DFT results

With BEEF-vdW, we obtain for Bi at the Se position ($\mathrm{Bi_{Se}}$) (site 1 of 3) in CdHg$_4$Se$_3$Te$_2$ in C2, #5 (1 in 9) (remark: doubtful: it includes the strain energy of another functional's geometry) a substitution energy of 1.31 eV.

With GGA-PBEsol, we obtain for the (100) surface of NiSiSe in Pca21 (8.5 Å film) a surface energy of 0.93 J/m².

With r2SCAN+SOC, we obtain for the (110) surface of HfIrCuAl in F$\bar{4}$3m, #216 (11.0 Å film) a theoretical band gap of 0.00 eV.

Calculations on LaRhP in I4$_1$md, #109 with HSE06 hybrid DFT yield a density of states within about 0.2 eV of the Fermi level of 0.405 states/eV per atom.

Calculations on As substituting for S in BaIn2S2Se2 in Cccm (1 in 8) with r2SCAN+D3(BJ)-ATM yield a substitution energy of 2.43 eV.

With DFT-LDA, we obtain for wurtzite-stannite Cu$_2$CdSiSe$_4$ a theoretical widest gap near the Fermi level of 0.249 eV and a theoretical gap between filled and empty levels of 0.249 eV.

Calculations on HfTiMoNi in P4mm, #99 with GGA-PBEsol yield a density of states within about 0.2 eV of the Fermi level of 0.860 states/eV per atom, a mean Fermi velocity of 3.281 10⁵ m/s, a shear modulus (Hill average) of 55.71 GPa, a Young's modulus (Hill average) of 150.6 GPa, an elastic constant C11 of 252.3 GPa and an elastic constant C12 of 149.1 GPa.

With vdW-DF-C09, we obtain for BaTaNb$_3$O$_6$ in I4/mmm, #139 (remark: doubtful: it includes the strain energy of another functional's geometry) a formation energy of -2.76 eV per atom.

With HSE12s, we obtain for Co$_4$PtNi in P6/mmm, #191 a theoretical band gap of 0.00 eV.

With HSE06 hybrid DFT, we obtain for Cd at the Ga position ($\mathrm{Cd_{Ga}}$) in Ba$_2$Mg$_2$Ga in P$\bar{1}$, #2 (1 in 6) a substitution energy of 0.29 eV.

Calculations on the (001) surface of Pd6NiIn5 in Immm (12.9 Å film) with DFT-LDA (remark: doubtful: it includes the strain energy of another functional's geometry) yield a surface energy of 1.12 J/m².

Calculations on the (100) surface of Li$_5$CuO$_4$ in P$\bar{1}$, #2 (9.9 Å film) with GGA-PBEsol yield a surface energy of 0.60 J/m².